Simulation summary

O on Re(0001) under +6.5% strain was studied in the mean of r²SCAN and BEEF-vdW (remark: may be unconverged), where its work-function change Δφ at 1/4 monolayer equals 0.10 eV.